Si: silicon with 2 B added and 3 Si removed, in charge state −1, structure 40b3bb was studied in PBEsol, where its energy relative to the starting structure equals -0.37 eV.

Within PBEsol, HfO2: polar orthorhombic HfO2 with 1 N added and 3 O removed, in charge state −1, structure acccff is found to have an energy relative to the starting structure of -0.30 eV.